{"formula": "Np2Cs3Br9", "sg": "R-3c", "xc": "r2SCAN+U", "computed smallest direct gap [eV]": 2.89, "computed band gap including spin-orbit coupling [eV]": 2.80}
{"formula": "PuZn2CsBr8", "sg": "R-3", "xc": "r2SCAN+U", "computed smallest direct gap [eV]": 1.95, "computed band gap including spin-orbit coupling [eV]": 1.81}